First-principles data

## ZrTiN [No. 31], (100) slab, 7.9 Å film
DFT-PBEsol results
workfunction: 3.11 eV